Computed values

crystal  symmetry  case  functional  remark  result
TiTa5C5Si  Cm  neutral C self-interstitial, 36-atom cell, from the pure elements  HSE  doubtful: it includes the strain energy of another functional's geometry  energy of formation 1.94 eV
SrYPt2Ga2 intermetallic  C2/m  -  r2SCAN+SOC  -  DOS near EF (about ±0.4 eV) 0.528 states/eV per atom
D019 SnTi3 (10-10)  P6_3/mmc  5.1 Å film  PET-OMat-S (machine-learned potential)  -  surface formation energy 1.35 J/m^2
Ni3Cu2Ga intermetallic  P-3m1  (10-10)-oriented surface, 10.3 Å film  GGA-PBEsol  -  surface formation energy 2.19 J/m^2
Ta2Nb6Co intermetallic  Immm  -  r²SCAN  -  average bond length from Nb to its 14 closest atoms 3.001 Å
Fe4Co5Al3 intermetallic  Imm2  -  EAM (force field)  -  G_VRH 67.71 GPa; polycrystalline Young's modulus (Hill) 179.1 GPa; frequency of the highest optical mode at Γ in the computed cell 358.4 cm⁻¹; enthalpy of mixing ΔH_mix from the Fm-3m end members Fe3Al and Co3Al -21.27 meV/atom; isotropic Poisson ratio (VRH) 0.323; polycrystalline longitudinal sound velocity 6.170 km s⁻¹
ScTeSe  Cmcm  -  r2SCAN+rVV10  -  DOS near EF (about ±0.2 eV) 0.247 states/eV per atom
Mn4FePtNi4 intermetallic  -  (110)-oriented film, about 9 Å thick (on the ordered crystal's own axes)  GGA-PBEsol  -  DOS near EF (about ±0.2 eV) 0.675 states/eV per atom; spin polarization around the Fermi energy -38.37 %; maximum spin magnetic moment on a single atom 3.916 μ_B